Compound & Symmetry & Method & Remark & ΔE$_f$ [eV per atom] \\
\hline
iridium mercury sulfide IrHgS$_4$ & P2/m & r²SCAN+D3(BJ)-ATM+SOC & - & -0.3 \\
Sn$_3$Pb$_3$Se$_5$Te & C2/m & PBEsol & - & -0.4 \\
Cu3In2Sn3 & R-3m & MACE-MPA-0 (machine-learned potential) & - & 0.2 \\
Zn$_4$Ag$_2$Sc$_8$MgLi & P2/m & PBEsol & - & -0.2 \\
magnesium titanium oxide Mg$_6$TiO$_8$ & Fm$\bar{3}$m & SevenNet-0 (machine-learned potential) & - & -2.8 \\
ordered ZnTe$_{0.25}$S$_{0.25}$Se$_{0.5}$ & Cm & r2SCAN & - & -0.8 \\
Mn2FeZnC & P4/mmm & PET-OMat-S (machine-learned potential) & - & -0.1 \\
Y-Ru-In compound Y$_3$Ru$_2$In & P4/mmm & optB88-vdW & doubtful: it includes the strain energy of another functional's geometry & -0.5 \\
In$_3$Al$_4$AsBi$_6$ & R3m & WC & doubtful: it includes the strain energy of another functional's geometry & 0.1 \\
scandium tin oxide Sc$_3$SnO & Pm$\bar{3}$m & RPA@r²SCAN & - & -1.6 \\
lithium copper bismuth sulfide Li$_2$CuBiS$_4$ & I$\bar{4}$2m & MACE-MPA-0 (machine-learned potential) & - & -0.5 \\
sodium cadmium sulfide Na$_6$CdS$_4$ & P6$_3$mc & PBEsol & - & -1.0 \\